Computed values

formula  space group  theory  Au-site V_zz [×10²¹ V/m²]  EFG asymmetry (Au)
AuRbH2  I4/mcm, no. 140  r2SCAN meta-GGA  -96.2  0.05